Ru(0001) slab with an ordered (2×2) overlayer of O adatoms in threefold hcp positions (¼ monolayer), surface Ru atom (bonded to 9 Ru, and to Cl of the adsorbate; 1.2 Å below the adsorbate-free surface's top heavy atom; one of 2 alike) beside the adsorbed product of the step MoO2Cl2 → MoO2Cl* + Cl*, at a coverage of 0.99/nm² by PBEsol ΔSCF on r2SCAN+rVV10 geometries (remark: its lab check passed, but had no case like this; the product may have lower forms) -> core-level Ru 3d5/2 binding energy (from the Fermi level, calibrated to one measured line) 279.62 eV, core-level Ru 3d5/2 binding-energy shift (relative to the substrate's own line) -0.38 eV